Computed values

## Hf(N(CH3)2)(NH2)Cp adsorbed on Hf/N-terminated HfN(100)
rev-vdW-DF2 results
closest Hf(ads)–N(surf) contact: 2.24 Å
nearest-neighbor distance from adsorbate Hf to surface Hf: 3.18 Å
closest N(ads)–Hf(surf) contact: 2.23 Å
length of the longest Hf-N bond within the adsorbed species: 2.29 Å
length of the C–N bond in the adsorbed state: 1.47 Å
length of the longest Hf-C bond within the adsorbed species: 2.52 Å